{"compound": "YBaP₂O₈", "space_group": "P3̄m1", "system": "substitutional N impurity at the O site (N_O) (1-fold site), substitution level 1/24", "method": "DFT-PBEsol", "electronic density of states near the Fermi level (within about 0.4 eV) [states/eV per atom]": 0.588}
{"compound": "Al₂GaY", "space_group": "P4/mmm", "system": "neutral Y interstitial (Yᵢ), 32-atom supercell, elemental reference states", "method": "DFT-HSE06", "remark": "doubtful: it includes the strain energy of another functional's geometry", "E_form [eV]": 1.02}
{"compound": "V₂Nb₃C₂N₃", "space_group": "P3m1", "method": "DFT (LDA)", "electronic density of states near the Fermi level (within about 0.4 eV) [states/eV per atom]": 0.532}
{"compound": "RhNb", "space_group": "P2₁/m", "method": "DFT-r2SCAN", "electronic density of states near the Fermi level (within about 0.2 eV) [states/eV per atom]": 0.683, "⟨v_F⟩ [10⁵ m/s]": 4.903}
{"compound": "Na₂KP(100) surface", "space_group": "Pmmn", "system": "4.9 Å thin film", "method": "PBEsol+D3(BJ)", "electron affinity [eV]": 1.59}
{"compound": "RhLiS₂", "space_group": "P3̄m1", "method": "DFT-HSE06", "bulk modulus B [GPa]": 78}
{"compound": "Ga2AlAs3", "space_group": "F222", "method": "DFT-PBEsol", "electronic density of states near the Fermi level (within about 0.4 eV) [states/eV per atom]": 0.340}
{"compound": "TlAsTe₂(112̄0) surface", "space_group": "R3m", "system": "8.3 Å thin film", "method": "optB88-vdW", "VBM depth below vacuum [eV]": 4.64}
{"compound": "RhMoP(010) surface", "space_group": "Pnma", "system": "3.9 Å thin film", "method": "DFT-HSE06", "calculated band gap [eV]": 0.00}
{"compound": "AlSc₄YN₆(100) surface", "space_group": "C2/m", "system": "14.2 Å thin film", "method": "HISS", "remark": "doubtful: the cell's symmetry or starting geometry may have kept it from a lower structure", "calculated band gap [eV]": 1.57}
{"compound": "ordered NbW₀.₈Mo₀.₂", "space_group": "P4/mmm", "method": "PBEsol+DMFT", "largest screened d-shell local moment in the paramagnetic phase [μB]": 0.065, "maximum equal-time d-shell moment [μB]": 1.750, "quasiparticle mass enhancement": 1.047}
{"compound": "MoNbSi", "space_group": "P6̄2m", "method": "PET-OMat-S (machine-learned potential)", "G_VRH [GPa]": 111.7, "polycrystalline Young's modulus (Hill) [GPa]": 284.2, "elastic constant C11 [GPa]": 361.1, "elastic constant C12 [GPa]": 137.5, "elastic constant C13 [GPa]": 146.7, "elastic constant C33 [GPa]": 299.2}
{"compound": "SiC3O8", "space_group": "C2", "method": "DFT-HSE06", "calculated band gap [eV]": 9.12}
{"compound": "FeCaO₂Cl", "space_group": "C2/m", "method": "DFT-r2SCAN", "average bond length from Cl to its 4 closest atoms [angstrom]": 2.919}
{"compound": "IrRe₃Ta₄", "space_group": "Pmmm", "method": "TPSS", "remark": "doubtful: it includes the strain energy of another functional's geometry", "enthalpy of formation [eV atom⁻¹]": -0.39}
{"compound": "Bi5SbS2Te7", "space_group": "Cm", "system": "sheet, 1 layer", "method": "vdW-DF2", "VBM depth below vacuum [eV]": 5.75}
{"compound": "ZnLiPdBa", "space_group": "R3m", "method": "DFT (LDA)", "electronic density of states near the Fermi level (within about 0.4 eV) [states/eV per atom]": 0.574}
{"compound": "SnTiHfS₆", "space_group": "P3m1", "system": "substitutional vanadium impurity at the Hf site, substitution level 1/4", "method": "HSE06+D3(BJ)", "calculated maximum gap around the Fermi energy [eV]": 0.795, "net spin magnetisation per cell [μB]": 1, "maximum site-projected spin moment [μB]": 1.495}
{"compound": "TiHf₇C₆N₂", "space_group": "Cm", "method": "HSE03", "electronic density of states near the Fermi level (within about 0.4 eV) [states/eV per atom]": 0.126}
{"compound": "Ga₃Cu₈Ca₃", "space_group": "P1̄", "system": "neutral Cu-on-Ga antisite defect (Cu_Ga) (4-fold site), 28-atom supercell, elemental reference states", "method": "DFT-r2SCAN", "E_form [eV]": 0.72}
{"compound": "AlInZn₃Se₆", "space_group": "R3", "method": "TASK", "calculated maximum gap around the Fermi energy [eV]": 2.681, "calculated occupied-unoccupied gap [eV]": 2.681}
{"compound": "SrGa2O4", "space_group": "Ama2", "system": "N substituting for O (site 1 of 3), 1 in 24", "method": "DFT-HSE06", "substitution energy [eV]": 5.11}
{"compound": "GaAgTe₂", "space_group": "I4̄2d", "system": "substitutional Lu impurity at the Ag site (Lu_Ag), substitution level 1/8", "method": "DFT-r2SCAN", "average distance from the dopant site to its 4 nearest neighbors [angstrom]": 2.872, "ΔV/V (per-atom volumes) [%]": 3.036}
{"compound": "InPt₂Pu₂(100) surface", "space_group": "P4/mbm", "system": "3.8 Å thin film", "method": "optB86b-vdW", "remark": "not the ground state", "work function [eV]": 3.01}
{"compound": "stannite SnCdCu₂S₄", "space_group": "I4̄2m", "system": "substitutional Ge impurity at the S site (Ge_S), substitution level 1/16", "method": "DFT-r2SCAN", "remark": "doubtful: the moment doesn't fit the electron count, so bands are partly filled on this k-mesh", "net spin magnetisation per cell [μB]": 0.667, "maximum site-projected spin moment [μB]": 0.124}
{"compound": "ScRu2RhGa4", "space_group": "R-3m", "system": "Ge substituting for Ga (next to 6 Ga, 3 Rh, 4 Ru and 1 Sc), 1 in 16", "method": "DFT-r2SCAN", "a-axis lattice constant [angstrom]": 4.281, "lattice parameter c [angstrom]": 22.03, "average distance from the dopant site to its 14 nearest neighbors [angstrom]": 2.804, "ΔV/V (per-atom volumes) [%]": 0.624}
{"compound": "B3PAsSb", "space_group": "Cm", "system": "(010) surface, 3.4 Å film", "method": "DFT (LDA)", "electron affinity [eV]": 4.47}
{"compound": "LiScRhSb", "space_group": "F-43m", "method": "DFT-HSE06", "calculated maximum gap around the Fermi energy [eV]": 1.323, "calculated occupied-unoccupied gap [eV]": 1.323}
{"compound": "TaWMo2N4", "space_group": "P-3m1", "system": "Bi substituting for Mo, 1 in 8", "method": "DFT-r2SCAN", "electronic density of states near the Fermi level (within about 0.4 eV) [states/eV per atom]": 0.378}
{"compound": "Ga₆AsSb₅", "space_group": "C2", "system": "substitutional Zn impurity at the Ga site (Zn_Ga) (next to 4 Sb), substitution level 1/24", "method": "DFT-HSE06", "calculated maximum gap around the Fermi energy [eV]": 0.774, "calculated occupied-unoccupied gap [eV]": 0.000}
{"compound": "PtSnV2Se8", "space_group": "C2/m", "method": "HSE06+D3(BJ)", "remark": "doubtful: it includes the strain energy of another functional's geometry", "enthalpy of formation [eV atom⁻¹]": -0.54}
{"compound": "PtHf₃S₈", "system": "2D sheet", "method": "DFT-PBEsol", "VBM depth below vacuum [eV]": 6.10}